Calculated properties

ordered GeSe<sub>0.75</sub>S<sub>0.25</sub> in P-1, Ti interstitial (Ti<sub>i</sub>), ordered alloy | HSE | distance from the Ti atom to its nearest neighbour, S (charge +3): 2.35 Å | distance from the Ti atom to its nearest neighbour, S (charge +2): 2.38 Å | distance from the Ti atom to its nearest neighbour, S (charge +1): 2.39 Å | distance from the Ti atom to its nearest neighbour, S (charge 0): 2.46 Å | distance from the Ti atom to its nearest neighbour, S (charge -1): 2.28 Å | distance from the Ti atom to its nearest neighbour, S (charge -2): 2.51 Å